DFT results

With PBEsol, we obtain for wurtzite Al0.75Sc0.25N doped with 8.33% Y on the cation sites ((0001) film at -2% biaxial strain, one quasi-random Al32Sc12Y4N48 cell, uniform polarization reversal through the layered hexagonal structure) (remark: the same calculation in r2SCAN+rVV10 missed its lab check; real films switch at far lower fields) an Ec (intrinsic, max. path slope, forward) of 30.7 MV/cm and an intrinsic Ec from the steepest slope of the path (backward) of 29.6 MV/cm.
With HISS + transition-state theory with r2SCAN prefactors, we obtain for interstitial H in amorphous In-Ga-Zn-O with an In:Ga:Zn atomic ratio of 1:1:4 (156-atom sample no. 5) (remark: a learned potential made the glass; the activation energy is too high, to judge by measurements) a diffusion activation energy of the defect (charge state +1, 100–400 °C) of 1.55 eV and a log10 of the pre-exponential factor of the diffusion coefficient in cm²/s, q = +1, from 100 to 400 °C of 0.0.